Computed values

formula, case, functional, remark, in-plane IR intensity per cell (x + y) [km/mol]
a-SiO₂ with 4.1 surface OH sites per nm², "band of the bend of OH bonded to Hf and Si (the lower in wavenumber of 2 such; one mode per cell) at the reacting site before the step (O)2HfCl2* + H2O → (O)2HfCl(OH)* + HCl (earlier: HfCl4 binds at O-H and loses Cl as HCl, then the grafted group loses Cl as HCl to another O-H), simulation cell of 1.5 nm²", DFT-PBEsol, "not checked against measurements; one small patch, and a learned potential made the glass; less sure, as it couples to atoms that were held; rough, from few k-points", 39